First-principles data

## iridium [No. 225], free-standing 1.16 nm thick (100) film, 6 atomic layers thick, top surface covered by an ordered chlorine overlayer at 6.7 atoms nm⁻², T = 300 K, current ∥ [011]
RPBE on rescaled r2SCAN geometries results
remark: not checked against measurements
ballistic conductance per unit width at E − E_F = -0.2 eV: 20.1 G₀/nm
ballistic conductance per unit width at E − E_F = -0.1 eV: 18.4 G₀/nm
ballistic conductance per unit width at E − E_F = +0.1 eV: 17.4 G₀/nm
ballistic conductance per unit width at E − E_F = +0.2 eV: 17.3 G₀/nm

## copper [No. 225], free-standing 5.06 nm thick (110) film, 40-atomic-layer film with current flowing along [1-10] at 300 K
r2SCAN meta-GGA results
remark: not checked against measurements
ballistic-limit G/W: 75.9 G₀/nm
area-normalized ballistic conductance: 1.16 ×10¹⁵ S/m²
ballistic conductance per unit area normalised by its bulk value: 0.990
conductivity normalised by its bulk value at the same constant τ: 0.930

## molybdenum [No. 229], free-standing 0.95 nm thick (100) film, 6-atomic-layer film with current flowing along [001] at 300 K
RPBE on rescaled r2SCAN geometries results
remark: not checked against measurements
ballistic-limit G/W: 11.6 G₀/nm
area-normalized ballistic conductance: 0.941 ×10¹⁵ S/m²
ballistic conductance per unit area normalised by its bulk value: 0.755
conductivity normalised by its bulk value at the same constant τ: 0.415

## molybdenum disilicide [No. 139], free-standing 1.13 nm thick (110) film, 5 atomic layers thick, top surface covered by an ordered nitrogen overlayer at 5.6 atoms nm⁻², T = 300 K, current ∥ [1-10]
PBEsol on rescaled r2SCAN geometries results
remark: not checked against measurements
ballistic conductance per unit width at E − E_F = -0.2 eV: 3.10 G₀/nm
ballistic conductance per unit width at E − E_F = -0.1 eV: 2.93 G₀/nm
ballistic conductance per unit width at E − E_F = +0.1 eV: 4.84 G₀/nm
ballistic conductance per unit width at E − E_F = +0.2 eV: 5.20 G₀/nm